When Ca$_{3}$MgN$_{2}$ [#12] is calculated with hybrid DFT (HSE06), the calculated energy band gap is 0.0 eV.
We ran DFT (r2SCAN) on Y$_{2}$MgPtO$_{6}$ [#146] and found that its cohesive energy E$_{c}$ including the spin-orbit interaction is 5.93 eV per atom.